{"formula": "Ca2(SO3)(SO4)", "sg": "P-1", "xc": "hybrid DFT (HSE06)", "calculated minimum direct band gap [eV]": 6.42, "calculated band gap with SOC [eV]": 6.37}
{"formula": "CrVCl4", "sg": "C2/c", "xc": "r2SCAN+U", "nearest-neighbour Cr–Cl distance [Å]": 2.39, "nearest-neighbour V–Cl distance [Å]": 2.49}
{"formula": "calcium thiosilicate (Ca2SiS4)", "sg": "P2_1", "xc": "DFT (r2SCAN)", "K0 [GPa]": 43}
{"formula": "La2Pd5Au12", "sg": "R-3m", "xc": "DFT (r2SCAN)", "avg. Bader charge (La) [e]": 1.80, "avg. Bader charge (Pd) [e]": -0.09, "avg. Bader charge (Au) [e]": -0.27}
{"formula": "Au14SnAs", "sg": "Amm2", "xc": "DFT (r2SCAN)", "unscreened plasma frequency [eV]": 4.97, "RMS Fermi velocity [×10⁵ m/s]": 7.65, "figure of merit ρ0λ [×10⁻¹⁶ Ω m²]": 16.4, "plasma frequency along the direction where it is lowest [eV]": 4.53, "maximum plasma frequency [eV]": 5.21, "resistivity–mean free path product along the best axis [×10⁻¹⁶ Ω m²]": 14.9}
{"formula": "CsTl2Sn2Cl7", "sg": "Imm2", "xc": "r2SCAN+SOC", "magnitude of the valence-band spin splitting [meV]": 30, "CB spin splitting [meV]": 61}
{"formula": "YCoS3", "sg": "Pnma", "xc": "DFT (r2SCAN)", "average volume of yttrium atoms by Bader partitioning [Å^3]": 13.8, "average volume of cobalt atoms by Bader partitioning [Å^3]": 9.4, "average volume of sulfur atoms by Bader partitioning [Å^3]": 20.6}
{"formula": "YMg2Pd3", "sg": "P4/mmm", "xc": "DFT (r2SCAN)", "ε1 at 633 nm": -7.3, "imaginary part of the dielectric function at 633 nm": 9.1}